First-principles data

With r2SCAN meta-GGA, we obtain for Nb<sub>2</sub>Ta<sub>2</sub>Li<sub>3</sub>CsS<sub>12</sub> [C2/m] (remark: doubtful: the cell and its end members may not have kept one structure) a mixing energy relative to CsLi<sub>3</sub>Ta<sub>4</sub>S<sub>12</sub> and CsLi<sub>3</sub>Nb<sub>4</sub>S<sub>12</sub> in the Im-3 structure of -0.379 meV atom⁻¹.
Calculations on NbTa<sub>3</sub>Li<sub>3</sub>CsS<sub>12</sub> [R-3] with r2SCAN meta-GGA (remark: doubtful: the cell and its end members may not have kept one structure) yield a mixing energy relative to CsLi<sub>3</sub>Ta<sub>4</sub>S<sub>12</sub> and CsLi<sub>3</sub>Nb<sub>4</sub>S<sub>12</sub> in the Im-3 structure of -0.278 meV atom⁻¹.